Calculated properties

PET-OMat-S (machine-learned potential) run on trigonal NiRhAl4 in P3m1 finished: min. optical phonon freq. at Γ (imag. as negative) = 70.33 cm-1